Computed values

Compound  Symmetry  Case  Functional  Remark  Result
AlGaInYP4  Pm  -  PET-OMAD-S (machine-learned potential)  without LO-TO splitting  highest zone-center phonon 421 cm-1
AgSbS  C2/m  at 3 GPa  DFT-r2SCAN  without LO-TO splitting  highest zone-center phonon 295 cm-1
AgPt2Sc  P4/mmm  -  DFT-PBEsol  -  volume 16 Å³/atom
Al2Mn  P4/mmm  lattice parameters set to MnGa2 values  rSCAN  -  density of states within about 0.2 eV of the Fermi level 0.414 states/eV per atom; mean Fermi velocity 5.279 10⁵ m/s; spin polarisation near the Fermi level -21.74 %; largest spin moment on one atom 2.168 μB